Calculated properties

Q: What does r²SCAN+rVV10 give for Pt3RhSe8 in R-3m?
A: The mean Bader basin volume (Pt) is 17.6 Å³, the mean Bader basin volume (Rh) is 15.3 Å³ and the mean Bader basin volume (Se) is 24.2 Å³.

Task: estimate the r²SCAN+rVV10 result for tetragonal Sr11P10 in I4/mmm.
Answer: mean Bader basin volume (Sr) 19.7 Å³ and mean Bader basin volume (P) 33.6 Å³

Q: What does DFT-r2SCAN give for Ba2MgZn3Al4 in P-4m2?
A: The mean Bader basin volume (Ba) is 27.0 Å³, the mean Bader basin volume (Mg) is 8.5 Å³, the mean Bader basin volume (Zn) is 25.4 Å³ and the mean Bader basin volume (Al) is 24.1 Å³.

Task: estimate the DFT-r2SCAN result for orthorhombic Mg2Rh3In3 in Immm.
Answer: mean Bader basin volume (Mg) 6.2 Å³, mean Bader basin volume (Rh) 23.1 Å³ and mean Bader basin volume (In) 18.2 Å³

Q: What does DFT-r2SCAN give for CrCu4Sn in F-43m?
A: The mean Bader basin volume (Cr) is 12.5 Å³, the mean Bader basin volume (Cu) is 12.7 Å³ and the mean Bader basin volume (Sn) is 19.6 Å³.

Q: What does DFT-r2SCAN give for rhombohedral Ag7Zr6F31 in R-3?
A: The mean Bader basin volume (Ag) is 18.4 Å³, the mean Bader basin volume (Zr) is 9.3 Å³ and the mean Bader basin volume (F) is 11.7 Å³.

Task: estimate the r²SCAN+U result for KCoTeO6 in P312.
Answer: mean Bader basin volume (K) 20.6 Å³, mean Bader basin volume (Co) 6.5 Å³, mean Bader basin volume (Te) 8.8 Å³ and mean Bader basin volume (O) 15.3 Å³

Q: What does DFT-r2SCAN give for L21 Rh2MnSb?
A: The mean Bader basin volume (Rh) is 17.1 Å³, the mean Bader basin volume (Mn) is 10.7 Å³ and the mean Bader basin volume (Sb) is 17.1 Å³.

Q: What does DFT-r2SCAN give for LaAgSi2 in P21/m?
A: The mean Bader basin volume (La) is 22.7 Å³, the mean Bader basin volume (Ag) is 20.4 Å³ and the mean Bader basin volume (Si) is 20.3 Å³.

Q: What does r²SCAN+rVV10 give for rhombohedral LuAg3Cl6 in R-3?
A: The mean Bader basin volume (Ag) is 19.8 Å³, the mean Bader basin volume (Lu) is 13.1 Å³ and the mean Bader basin volume (Cl) is 27.9 Å³.

Task: estimate the DFT-r2SCAN result for La2WO6 in C2/c.
Answer: mean Bader basin volume (La) 18.2 Å³, mean Bader basin volume (W) 9.8 Å³ and mean Bader basin volume (O) 14.3 Å³

Task: estimate the DFT-r2SCAN result for orthorhombic ZnSiO3 in Ibam.
Answer: mean Bader basin volume (Zn) 10.8 Å³, mean Bader basin volume (Si) 2.8 Å³ and mean Bader basin volume (O) 16.1 Å³